According to DFT (PBE), the (001) surface of NaIn [Fd-3m] (9.3 Å film) has a mean distance to the closest neighbouring atom of 3.230 Å, a slab thickness between the outermost nuclei of 8.306 Å and a minimum distance between any two atoms of 3.146 Å.

At the DFT (PBE) level, a (100)-oriented InN$_{4}$ScY$_{2}$ surface [#119] (9.6 Å thick film) shows a mean distance to the closest neighbouring atom of 2.272 Å, a slab thickness between the outermost nuclei of 7.326 Å and a minimum distance between any two atoms of 2.149 Å.